{"formula": "monoclinic Cu3Ni7", "sg": "No. 12", "xc": "DFT-HSE06", "calculated band gap [eV]": 0.00}
{"formula": "orthorhombic ordered ScTa0.5Nb0.5O4", "sg": "No. 71", "xc": "B3LYP", "calculated band gap [eV]": 4.09}
{"formula": "orthorhombic CeYbSe3", "sg": "No. 63", "case": "(100) surface plane, film 6.0 angstroms in thickness", "xc": "DFT-PBEsol", "remark": "doubtful: the gap is so narrow that the bands may be crossed or inverted", "calculated band gap [eV]": 0.10}
{"formula": "orthorhombic CoTi3", "sg": "No. 44", "xc": "vdW-DF3-opt2", "calculated band gap [eV]": 0.00, "expt.": "CoTi3 (phase not stated): band gap = 0 eV (a metal, no gap)"}
{"formula": "orthorhombic BiRh6Mg5", "sg": "No. 65", "case": "(010) surface plane, film 13.2 angstroms in thickness", "xc": "HISS", "calculated band gap [eV]": 0.00}
{"formula": "monoclinic ordered Hf1.5Zr0.5CN", "sg": "No. 12", "case": "(010) surface plane, film 4.9 angstroms in thickness", "xc": "r²SCAN+SOC", "calculated band gap [eV]": 0.00}
{"formula": "hexagonal IrRu5", "sg": "No. 189", "xc": "r²SCAN+SOC", "calculated band gap [eV]": 0.00}
{"formula": "CaMgCu", "sg": "Pbcm", "xc": "DFT-HSE06", "calculated band gap [eV]": 0.00}
{"formula": "orthorhombic GaV3C", "sg": "No. 63", "case": "(110) surface plane, film 8.5 angstroms in thickness", "xc": "DFT-HSE06", "calculated band gap [eV]": 0.00}
{"formula": "rhombohedral Ga2RuCa", "sg": "No. 166", "xc": "DFT-r2SCAN", "calculated band gap [eV]": 0.00}
{"formula": "monoclinic Y4SrSe5", "sg": "No. 12", "xc": "HSEsol", "calculated band gap [eV]": 0.00}
{"formula": "tetragonal MoV2", "sg": "No. 139", "xc": "DFT (LDA)", "calculated band gap [eV]": 0.00}
{"formula": "Cd2HgS3", "sg": "Cmc21", "case": "(100) surface, 6.2 Å film", "xc": "DFT-HSE06", "calculated band gap [eV]": 2.55}
{"formula": "trigonal Ni3Ti2Si4", "sg": "No. 164", "case": "(11-20) surface plane, film 5.7 angstroms in thickness", "xc": "DFT-HSE06", "calculated band gap [eV]": 0.00}
{"formula": "orthorhombic ordered Rb0.5K0.5PtO2", "sg": "No. 38", "xc": "DFT-r2SCAN", "calculated band gap [eV]": 0.00}
{"formula": "Ca4Pt2Pd", "case": "(0001) film, about 8 Å thick (on the ordered crystal's own axes), with Mg for the outermost Ca", "xc": "DFT-HSE06", "calculated band gap [eV]": 0.00}
{"formula": "rhombohedral Al3Pd4Hf", "sg": "No. 166", "case": "(11-20) surface plane, film 6.6 angstroms in thickness", "xc": "DFT-HSE06", "calculated band gap [eV]": 0.00}
{"formula": "orthorhombic Pt4Zr3Si4", "sg": "No. 71", "xc": "HISS", "calculated band gap [eV]": 0.00}
{"formula": "orthorhombic AlGaSe3", "sg": "No. 36", "xc": "GW (G0W0 from r²SCAN)", "calculated band gap [eV]": 2.92}
{"formula": "orthorhombic AuPd", "sg": "No. 51", "case": "(100) surface plane, film 4.7 angstroms in thickness", "xc": "DFT-HSE06", "calculated band gap [eV]": 0.00}
{"formula": "UGeO4", "sg": "I41/a", "case": "(001) surface, 8.2 Å film", "xc": "DFT-PBEsol", "remark": "doubtful", "calculated band gap [eV]": 0.00}
{"formula": "trigonal ordered Mg0.25Hg0.25Zn0.5Te", "sg": "No. 156", "xc": "SCAN+rVV10", "calculated band gap [eV]": 0.57}
{"formula": "orthorhombic MgCa2S3", "sg": "No. 71", "case": "(001) surface plane, film 11.6 angstroms in thickness", "xc": "GW (G0W0 from PBEsol)", "calculated band gap [eV]": 3.94}
{"formula": "orthorhombic CuAg7", "sg": "No. 65", "case": "(100) surface plane, film 11.7 angstroms in thickness", "xc": "DFT-HSE06", "calculated band gap [eV]": 0.00}
{"formula": "V5GaAl2", "case": "(100) film, about 9 Å thick ({110} on the underlying tetragonal axes), with Mg for the outermost Al", "xc": "DFT (LDA)", "calculated band gap [eV]": 0.00}
{"formula": "monoclinic CdCaC4N4S4", "sg": "No. 5", "xc": "DFT-r2SCAN", "calculated band gap [eV]": 3.29}
{"formula": "orthorhombic Zr3NbHf2GeSi2", "sg": "No. 38", "xc": "DFT-HSE06", "calculated band gap [eV]": 0.00}
{"formula": "tetragonal AlN", "sg": "No. 136", "case": "(110) surface plane, film 9.4 angstroms in thickness", "xc": "HSE12s", "calculated band gap [eV]": 3.53, "expt.": "AlN (phase not stated): band gap = 6.0 eV (gate dielectric)"}
{"formula": "orthorhombic SrLiAs", "sg": "No. 62", "xc": "BEEF-vdW", "calculated band gap [eV]": 1.19}
{"formula": "orthorhombic Pt3Co", "sg": "No. 47", "case": "(110) surface plane, film 6.6 angstroms in thickness", "xc": "PBEsol+DMFT", "calculated band gap [eV]": 0.00}
{"formula": "Sc8C2TeSeS2", "sg": "C2/m", "xc": "DFT-r2SCAN", "calculated band gap [eV]": 0.00}
{"formula": "trigonal CuNi3Co2", "sg": "No. 164", "case": "(0001) surface plane, film 6.1 angstroms in thickness", "xc": "SOGGA", "calculated band gap [eV]": 0.00}